| Formula | Symmetry | Case | Method | Remark | Result |
|---|---|---|---|---|---|
| α-quartz SiO2 | P3221 | F on O's site next to a vacancy of Si, charge -1 | r2SCAN meta-GGA | - | Bader charge on a single O atom at 4.2 Å from the defect centre -1.62 e; Bader charge on a single O atom at 5.3 Å from the defect centre -1.60 e |
| OH-terminated amorphous Al2O3 (7.2 OH nm⁻²) | - | surface O atom (bonded to H and Al, and to Al of the adsorbate; 0.5 Å below the adsorbate-free surface's top heavy atom) beside intact adsorbed AlEt3, at a coverage of 0.90/nm² | r²SCAN on r²SCAN+rVV10 geometries | one small patch, and a learned potential made the glass; the surface is metastable, as it has a lower form | O Bader charge (ground state) -1.47 e; Bader charge on O in the core-hole state, including the charge of the hole -1.07 e |
| rutile tin dioxide | P42/mnm | F–Zn complex (F_O–Zn_Sn), net charge -1 e | r2SCAN meta-GGA | - | ⟨q_Bader⟩ over 4 O atoms at 3.2 Å from the defect centre -1.29 e; ⟨q_Bader⟩ over 2 O atoms at 3.9 Å from the defect centre -1.29 e; Bader charge on a single Sn atom at 4.0 Å from the defect centre 2.58 e; Bader charge on a single O atom at 4.0 Å from the defect centre -1.29 e; Bader charge on a single Sn atom at 4.1 Å from the defect centre 2.57 e; Bader charge on a single Sn atom at 4.6 Å from the defect centre 2.58 e |
| monoclinic hafnia | P21/c | In–vacancy complex (In_Hf–V_O), q = +1, 3-fold coordinated O site, host O–Hf bond lengths 2.04–2.14 Å | r2SCAN meta-GGA | - | ⟨q_Bader⟩ over 3 O atoms at 3.1 Å from the defect centre -1.32 e; ⟨q_Bader⟩ over 2 O atoms at 3.2 Å from the defect centre -1.36 e; Bader charge on a single Hf atom at 3.2 Å from the defect centre 2.61 e; Bader charge on a single O atom at 3.3 Å from the defect centre -1.36 e; Bader charge on a single O atom at 4.1 Å from the defect centre -1.36 e; Bader charge on a single Hf atom at 4.4 Å from the defect centre 2.66 e |
| distorted cubic TaN(100) without adsorbates | - | O atom (bonded to C, and to Ta of the surface) of intact adsorbed HCOOH, at a coverage of 0.65/nm² | r²SCAN on r²SCAN+rVV10 geometries | the thin slab distorts; the surface is metastable, as it has a lower form; at best metastable, as a reacted form is lower | O Bader charge (ground state) -1.23 e; Bader charge on O in the core-hole state, including the charge of the hole -0.73 e; Bader electron gain ΔN of the adsorbate in response to core ionization (overestimates the transferred charge) 0.53 |
| pristine Ta(110) | - | O atom (in OH; bonded to H, and to 3 Ta of the surface) of reacted acetic acid (split into C2H3O (on Ta) and OH (on Ta)), at a coverage of 0.81/nm² | r²SCAN on r²SCAN+rVV10 geometries | other products may be lower | O Bader charge (ground state) -1.38 e; Bader charge on O in the core-hole state, including the charge of the hole -0.95 e; Bader electron gain ΔN of the adsorbate in response to core ionization (overestimates the transferred charge) 0.45 |
| bare Si(100), with buckled dimers (p(2×2)) | - | O atom (bonded to C; 4.1 Å above the adsorbate-free surface's top heavy atom) of intact adsorbed W(CO)6, coverage 0.85 per nm² | r²SCAN on r²SCAN+rVV10 geometries | at best metastable, as a reacted form is lower | O Bader charge (ground state) -1.12 e |
| InGaZnO4 | P2/m | vacancy of O next to a vacancy of Zn, Ga and Zn ordered in rows, charge 0, on the O site with 2 Ga at 1.88 to 2.15 Å and 2 Zn at 1.97 Å, atom: O with 2 Ga at 1.83 Å and 1 Zn at 2.14 Å, 2.1 Å from the defect | r2SCAN meta-GGA | - | net Bader charge on O in the ground state -1.27 e; shift in the QTAIM atomic charge of O from its value in the defect-free crystal 0.03 e |
| monoclinic zirconium dioxide | - | O–O complex (O_i–O_i), net charge -2 e | r2SCAN meta-GGA | - | ⟨q_Bader⟩ over 2 O atoms at 3.0 Å from the defect centre -1.34 e; Bader charge on a single O atom at 3.1 Å from the defect centre -1.29 e; Bader charge on a single O atom at 3.4 Å from the defect centre -1.37 e; Bader charge on a single O atom at 3.5 Å from the defect centre -1.36 e; Bader charge on a single Zr atom at 4.6 Å from the defect centre 2.65 e |
| HfZrO4 | Pc | vacancy of O, polar orthorhombic phase, Hf and Zr in alternate (001) planes, charge +2, on the O site with 2 Hf at 2.04 to 2.14 Å and 1 Zr at 2.17 Å | r2SCAN meta-GGA | - | ⟨q_Bader⟩ over 2 O atoms at 2.6 Å from the defect centre -1.35 e; ⟨q_Bader⟩ over 2 O atoms at 2.8 Å from the defect centre -1.33 e; ⟨q_Bader⟩ over 2 O atoms at 3.0 Å from the defect centre -1.31 e; Bader charge on a single O atom at 3.1 Å from the defect centre -1.34 e; Bader charge on a single Zr atom at 3.2 Å from the defect centre 2.67 e; Bader charge on a single Zr atom at 3.4 Å from the defect centre 2.68 e |
| cuprite copper(I) oxide | - | Cl–vacancy complex (Cl_O–V_O), charge -1, atom: O with 4 Cu at 1.82 to 1.90 Å, 4.2 Å from the defect | r2SCAN meta-GGA | - | net Bader charge on O in the ground state -1.09 e; shift in the QTAIM atomic charge of O from its value in the defect-free crystal 0.01 e |
| rocksalt magnesium oxide | - | Ga-on-Mg substitution (Ga_Mg), charge -1, atom: O with 5 Mg at 1.95 to 2.11 Å and 1 Ga at 2.32 Å, 2.3 Å from the defect | r2SCAN meta-GGA | - | net Bader charge on O in the ground state -1.64 e; shift in the QTAIM atomic charge of O from its value in the defect-free crystal 0.03 e |
| bare TiN(100) surface | - | O atom (bonded to C and Al, and to Ti of the surface) of intact adsorbed AlMe2(OiPr), at a coverage of 0.86/nm² | r²SCAN on r²SCAN+rVV10 geometries | the hole is probably overscreened in this small cell | Bader charge on O in the core-hole state, including the charge of the hole -0.81 e; Bader electron gain ΔN of the adsorbate in response to core ionization (overestimates the transferred charge) 0.33 |
| Ru(0001), with a quarter layer of O in hcp hollows (2×2) | - | surface O atom (bonded to 3 Ru, and to Ti of the adsorbate; 0.3 Å above the adsorbate-free surface's top heavy atom; one of 2 alike) beside the adsorbed product of the step Ti(NMe2)4 → Ti(NMe2)3* + NMe2*, coverage 0.99 per nm² | r²SCAN on r²SCAN+rVV10 geometries | the product may have lower forms | O Bader charge (ground state) -1.05 e; Bader charge on O in the core-hole state, including the charge of the hole -0.74 e; peak-to-peak variation of the initial-state oxygen 1s shift among like atoms 0.11 eV |
| pristine Cu(111) | - | O atom (bonded to 3 Cu of the surface) of the adsorbed product of the step RuO4 → RuO3* + O*, at a coverage of 1.14/nm² | r²SCAN on r²SCAN+rVV10 geometries | the product may have lower forms | O Bader charge (ground state) -0.96 e; Bader charge on O in the core-hole state, including the charge of the hole -0.72 e; Bader electron gain ΔN of the adsorbate in response to core ionization (overestimates the transferred charge) 0.79 |
| ZrSiO4 | I41/amd | F on O's site, charge +1, atom: O with 1 Si at 1.59 Å and 2 Zr at 2.19 to 2.27 Å, 2.4 Å from the defect | r2SCAN meta-GGA | - | net Bader charge on O in the ground state -1.50 e; shift in the QTAIM atomic charge of O from its value in the defect-free crystal -0.02 e |
| bare RuAl(110) surface | - | O atom (in C2CoNO3; bonded to N) of reacted Co(CO)3(NO) (split into C2CoNO3 (on Al and Ru) and CO (on Ru)), at a coverage of 1.00/nm² | r²SCAN on r²SCAN+rVV10 geometries | other products may be lower | O Bader charge (ground state) -0.45 e; Bader charge on O in the core-hole state, including the charge of the hole -0.46 e; Bader electron gain ΔN of the adsorbate in response to core ionization (overestimates the transferred charge) 0.99 |
| Mo(110)-(2×1) with 0.5 ML of O in threefold hollow sites | - | surface O atom (bonded to 3 Mo, and to Si of the adsorbate; 0.3 Å above the adsorbate-free surface's top heavy atom) beside reacted SiH4 (split into SiH3 (on O) and H (on Mo)), at a coverage of 0.89/nm² | r²SCAN on r²SCAN+rVV10 geometries | other products may be lower | O Bader charge (ground state) -1.44 e; Bader charge on O in the core-hole state, including the charge of the hole -0.92 e |
| m-phase ZrO2(010) film between TiN(001) contacts with 5.5 added oxygen atoms per square nanometer | - | O atom (bonded to 3 Zr at 2.08 to 2.16 Å; 4.2 Å into the monoclinic ZrO2(010) from the electrode's outer plane) in a stack | r2SCAN meta-GGA | one small model of the interface | O Bader charge (ground state) -1.31 e; screening charge (electrons gained) on the core-hole atom in bands within roughly 1 eV of EF 0.00 |
| cubic indium(III) oxide | - | Si-on-In substitution (Si_In), q = +1, In site (6 × O, 2.18 Å) | r2SCAN meta-GGA | - | ⟨q_Bader⟩ over 6 O atoms at 1.9 Å from the defect centre -1.40 e; ⟨q_Bader⟩ over 6 In atoms at 3.3 Å from the defect centre 1.92 e; ⟨q_Bader⟩ over 3 In atoms at 3.8 Å from the defect centre 1.93 e; ⟨q_Bader⟩ over 6 O atoms at 4.0 Å from the defect centre -1.28 e |
| bare wurtzite ZnO(10-10) surface | - | O atom (in ClMoO2; bonded to Mo) of the adsorbed product of the step MoO2Cl2 → MoO2Cl* + Cl*, at a coverage of 0.75/nm² | r²SCAN on r²SCAN+rVV10 geometries | the product may have lower forms | O Bader charge (ground state) -0.72 e |
| NH2/NH-terminated β-Si3N4(0001) with 6.0 NH2 nm⁻² and 6.0 NH nm⁻² | - | O atom (in C8H11O2Si; bonded to C and Si; one of 2 alike) of the adsorbed product of the step N-H* + SiPh(OMe)3 → N-SiPh(OMe)2* + MeOH, at a coverage of 0.67/nm² | r²SCAN on r²SCAN+rVV10 geometries | the product may have lower forms | O Bader charge (ground state) -1.39 e; Bader charge on O in the core-hole state, including the charge of the hole -0.78 e; Bader electron gain ΔN of the adsorbate in response to core ionization (overestimates the transferred charge) 0.11; peak-to-peak variation of the initial-state oxygen 1s shift among like atoms 0.26 eV |
| cubic yttria | Ia-3 | Si–O complex (Si_Y–O_i), q = -1, 6-fold coordinated Y site, host Y–O bond lengths 2.25–2.33 Å | r2SCAN meta-GGA | - | Bader charge on a single O atom at 3.4 Å from the defect centre -1.42 e; ⟨q_Bader⟩ over 2 O atoms at 3.5 Å from the defect centre -1.44 e; Bader charge on a single O atom at 3.6 Å from the defect centre -1.44 e; Bader charge on a single O atom at 3.7 Å from the defect centre -1.44 e; Bader charge on a single Y atom at 3.7 Å from the defect centre 2.20 e; Bader charge on a single O atom at 3.8 Å from the defect centre -1.43 e |